First-principles data

r²SCAN gives InAs:Ge (F-43m, N_Ge = 2.8×10²⁰ cm⁻³, 1.56% of In sites) (neutral dopant superlattice, r2SCAN+rVV10 cell parameters of the undoped host) (remark: the same calculation in HSE06 missed its lab check) an optical effective mass change with SOC relative to the value without SOC (undoped host, rigid bands, equal electron count) of 0.0 %.

r²SCAN predicts that SiC (polytype 3C, space group F-43m, dopant Bi, C-site dopant occupancy 3.12%, concentration 1.5×10²¹ cm⁻³) (neutral dopants in a periodic supercell, undoped r2SCAN lattice parameters) (remark: the same calculation in HSE06 missed its lab check) has an optical effective mass change with SOC relative to the value without SOC (undoped host, rigid bands, equal electron count) of 0.0 %.

r²SCAN predicts that β-Ga2O3 (C2/m) with F on 1.11% of the O sites (6.3×10²⁰ cm⁻³) (periodic array of neutral dopants, site beside 3 Ga (1 of them tetrahedral), at the undoped r2SCAN lattice, site symmetry m) (remark: the same calculation in HSE06 missed its lab check; another form is close in energy, and other methods may prefer it) has an optical effective mass change with SOC relative to the value without SOC (undoped host, rigid bands, equal electron count) of 0.0 %.

r²SCAN predicts that GaAs (F-43m) with Te on 1.56% of the As sites (3.4×10²⁰ cm⁻³) (periodic array of neutral dopants, at the undoped r2SCAN lattice) (remark: the same calculation in HSE06 missed its lab check) has an optical effective mass change with SOC relative to the value without SOC (undoped host, rigid bands, equal electron count) of 1 %.

r²SCAN predicts that Si3Ge (space group P-4m2) in which As replaces 1.56% of the Ge atoms (1.9×10²⁰ cm⁻³) (ordered alloy supercell, periodic charge-neutral doping, pristine r2SCAN lattice constants) (remark: the same calculation in HSE06 missed its lab check) has an optical effective mass change with SOC relative to the value without SOC (undoped host, rigid bands, equal electron count) of 0.0 %.

r²SCAN gives 3C-SiC (F-43m) at a substitutional As doping level of 7.6×10²⁰/cm³ (1.56% of Si sites) (neutral dopants in a periodic supercell, undoped r2SCAN lattice parameters) (remark: the same calculation in HSE06 missed its lab check) an optical effective mass change with SOC relative to the value without SOC (undoped host, rigid bands, equal electron count) of 0.0 %.

r²SCAN gives InAs:Si (F-43m, N_Si = 6.6×10²⁰ cm⁻³, 3.7% of In sites) (neutral dopant superlattice, r2SCAN+rVV10 cell parameters of the undoped host) (remark: the same calculation in HSE06 missed its lab check) an optical effective mass change with SOC relative to the value without SOC (undoped host, rigid bands, equal electron count) of 0.0 %.

r²SCAN gives B-doped SiGe (F-43m, 6.25% of Ge sites substituted, 1.5×10²¹ cm⁻³) (ordered alloy supercell, periodic charge-neutral doping, pristine r2SCAN lattice constants) (remark: the same calculation in HSE06 missed its lab check) a SOC-induced change in optical effective mass (undoped host, rigid bands, same hole concentration) of 5 %.

r²SCAN predicts that Si (Fd-3m) with Ga on 3.12% of the Si sites (1.5×10²¹ cm⁻³) (periodic array of neutral dopants, at the undoped r2SCAN lattice) (remark: the same calculation in HSE06 missed its lab check) has a SOC-induced change in optical effective mass (undoped host, rigid bands, same hole concentration) of 1 %.

r²SCAN gives Ge (Fd-3m) with Bi on 0.781% of the Ge sites (3.4×10²⁰ cm⁻³) (periodic array of neutral dopants, at the undoped r2SCAN lattice, conduction band edge taken at L) (remark: the same calculation in HSE06 missed its lab check) an optical effective mass change with SOC relative to the value without SOC (undoped host, rigid bands, equal electron count) of 0.0 %.

r2SCAN on r2SCAN+rVV10 geometries predicts that 2H-MoS2 (P63/mmc) with As on 2.08% of the S sites (7.7×10²⁰ cm⁻³) (bulk layered crystal, periodic array of neutral dopants, at the undoped r2SCAN+rVV10 lattice) (remark: the same calculation in HSE06 missed its lab check) has a SOC-induced change in optical effective mass (undoped host, rigid bands, same hole concentration) of 0.0 %.

r²SCAN predicts that InP:Si (F-43m, N_Si = 3.1×10²⁰ cm⁻³, 1.56% of P sites) (neutral dopant superlattice, r2SCAN+rVV10 cell parameters of the undoped host) (remark: the same calculation in HSE06 missed its lab check) has a SOC-induced change in optical effective mass (undoped host, rigid bands, same hole concentration) of 14 %.